r2SCAN+SOC predicts that a (101̄0)-oriented hexagonal La₃ZnAl₃Si₂ surface [P6̄2m, No. 189] (film thickness 18.7 Å) (remark: doubtful: it includes the strain energy of another functional's geometry) has a surface energy of 1.00 J m-2.
DFT-PBEsol gives a (1 1 0)-oriented tetragonal Sr₂PdAg surface [P4/mmm, No. 123] (film thickness 5.3 Å) a surface energy of 0.51 J m-2.
WC predicts that a (0 0 1)-oriented tetragonal Al₂MoO₆ surface [P4₂/mnm, No. 136] (film thickness 12.9 Å) (remark: doubtful: it includes the strain energy of another functional's geometry) has a surface energy of 1.65 J m-2.
r2SCAN+D3(BJ) gives the (0 1 0) surface of monoclinic copper metagermanate (CuGeO₃) [P2₁/c, No. 14] (film thickness 10.1 Å) a surface energy of 1.56 J m-2.
DFT (r2SCAN) predicts that a (1 0 0)-oriented orthorhombic Cu₂GeSe₂Te surface [Imm2, No. 44] (film thickness 8.1 Å) has a surface energy of 0.35 J m-2.
DFT-PBEsol predicts that a (1 0 0)-oriented tetragonal LaAg₃Al surface [I4mm, No. 107] (film thickness 8.6 Å) has a surface energy of 1.03 J m-2.
SevenNet-0 (machine-learned potential) predicts that the (100) surface of Pt7Ni4 [P-1] (4.5 Å film) has a surface energy of 1.81 J m-2.
PET-MAD-S 1.6+D3(BJ) (machine-learned potential) gives the (001) surface of GaVO4 [C2/m] (6.2 Å film) a surface energy of 0.57 J m-2.
r2SCAN+D3(BJ)+SOC predicts that a (112̄0)-oriented rhombohedral YRhAl₄Ge₂ surface [R3̄m, No. 166] (film thickness 10.2 Å) (remark: doubtful: it includes the strain energy of another functional's geometry) has a surface energy of 1.57 J m-2.
DFT (r2SCAN) gives the (100) surface of Y2MnAsO8 [I-4m2] (10.6 Å film) a surface energy of 0.65 J m-2.
r2SCAN+SOC gives a (101̄0)-oriented hexagonal Zr₂MoB₆ surface [P6/mmm, No. 191] (film thickness 13.9 Å) (remark: doubtful: it includes the strain energy of another functional's geometry) a surface energy of 2.66 J m-2.
DFT (LDA) predicts that a (101̄0)-oriented hexagonal BaNi₂Ge surface [P6₃/mmc, No. 194] (film thickness 7.1 Å) (remark: doubtful: it includes the strain energy of another functional's geometry) has a surface energy of 1.67 J m-2.
MACE-MPA-0 (machine-learned potential) predicts that a (1 1 0)-oriented monoclinic Fe₂Pd₈Au surface [C2/m, No. 12] (film thickness 11.2 Å) has a surface energy of 1.64 J m-2.
PET-OMAD-S (machine-learned potential) predicts that a (0001)-oriented hexagonal MgGa₂ surface [P6₃/mmc, No. 194] (film thickness 10.2 Å) has a surface energy of 1.31 J m-2.
r2SCAN+D3(BJ)-ATM gives a (1 0 0)-oriented tetragonal Pt₂AuGa₂ surface [P4/mbm, No. 127] (film thickness 3.7 Å) a surface energy of 1.66 J m-2.
hybrid DFT (HSE06) gives a (1 1 0)-oriented half-Heusler lithium magnesium nitride surface (film thickness 8.8 Å) a surface energy of 1.48 J m-2.
PET-OMAD-S (machine-learned potential) gives a (1 1 0)-oriented tetragonal MgNb₂Ir₃ surface [P4/mmm, No. 123] (film thickness 6.2 Å) a surface energy of 2.50 J m-2.
DFT (r2SCAN) gives the (11-20) surface of delafossite ScAgO2 [R-3m] (6.4 Å film) a surface energy of 1.12 J m-2.
hybrid DFT (HSE06) predicts that a (1 0 0)-oriented tetragonal SrLaNiO₄ surface [I4mm, No. 107] (film thickness 9.5 Å) (remark: doubtful: it includes the strain energy of another functional's geometry) has a surface energy of 1.14 J m-2.
DFT-PBEsol gives the (010) surface of Sr2PdIn2 [C2/m] (8.8 Å film) a surface energy of 0.75 J m-2.
DFT (r2SCAN) predicts that the (101) surface of RhSn2 [I4/mcm] (8.5 Å film) has a surface energy of 0.83 J m-2.
DFT (r2SCAN) predicts that the (010) surface of Pb5HgTe6 [C2/m] (20.3 Å film) has a surface energy of 0.23 J m-2.
DFT-PBEsol gives a (0 0 1)-oriented monoclinic RbSmC₂O₆ surface [C2/c, No. 15] (film thickness 13.3 Å) a surface energy of 0.31 J m-2.
DFT (r2SCAN) predicts that the (001) surface of La4YSe5 [I4/m] (9.0 Å film) has a surface energy of 0.53 J m-2.
EAM (force field) gives a (101̄1)-oriented μ-phase Ta₇Fe₆ surface (film thickness 4.2 Å) a surface energy of 2.46 J m-2.
DFT-PBEsol gives the (101) surface of Y5PtAu4 [P4/mmm] (10.4 Å film) a surface energy of 1.40 J m-2.
hybrid DFT (HSE06) gives the (110) surface of Sr4PbS5 [I4/m] (13.3 Å film) a surface energy of 0.64 J m-2.
sX-LDA predicts that the (001) surface of KICl2 [C2/c] (8.7 Å film) (remark: doubtful: it includes the strain energy of another functional's geometry) has a surface energy of 0.09 J m-2.
PET-OMat-S (machine-learned potential) predicts that a (0 1 0)-oriented orthorhombic GaAl₂As₂Sb surface [Imm2, No. 44] (film thickness 6.2 Å) has a surface energy of 0.73 J m-2.
DFT (r2SCAN) predicts that a (0 1 0)-oriented monoclinic SrCuBiS₃ surface [P2₁/m, No. 11] (film thickness 7.9 Å) has a surface energy of 0.57 J m-2.
r2SCAN+D4 predicts that a (0 0 1)-oriented anticotunnite dimagnesium silicide surface (film thickness 4.0 Å) (remark: doubtful: it includes the strain energy of another functional's geometry) has a surface energy of 0.76 J m-2.
PET-OMAD-S (machine-learned potential) gives a (1 1 0)-oriented tetragonal Mg₃Rh₂Cu surface [P4/mmm, No. 123] (film thickness 8.9 Å) a surface energy of 1.45 J m-2.